Rb₂PO₃F (rubidium monofluorophosphate) (space group Pnma) by r2SCAN meta-GGA -> formation energy -2.60 eV per atom
Cu3Te4 (space group C2/m) by r2SCAN meta-GGA -> formation energy 0.02 eV per atom
TbCdCr2O8 (space group I-4m2) by r2SCAN+U -> formation energy -2.20 eV per atom
Cs3Ce2ThS6 (space group C2/m) by r2SCAN+rVV10 -> formation energy -2.07 eV per atom
Cu₃SeS (space group Ama2) by r2SCAN meta-GGA -> formation energy -0.14 eV per atom
Ba2YV2F11 (space group P32) by r2SCAN+U -> formation energy -3.76 eV per atom
Fe₂RaI₈ (space group P1̄) by r2SCAN+U+rVV10 -> formation energy -0.71 eV per atom
LaSc2Ga (space group P4/mmm) by r2SCAN meta-GGA -> formation energy -0.30 eV per atom
Be₂LiAsH₂ (space group P2₁/m) by r2SCAN meta-GGA -> formation energy -0.33 eV per atom
GdVO4 (space group P4/nbm) by r2SCAN meta-GGA -> formation energy -3.18 eV per atom
Zn₅Ag₂Ba₅ (space group C2/m) by r2SCAN meta-GGA -> formation energy -0.17 eV per atom
Sr₅OS₄ (space group I4) by r2SCAN+rVV10 -> formation energy -2.52 eV per atom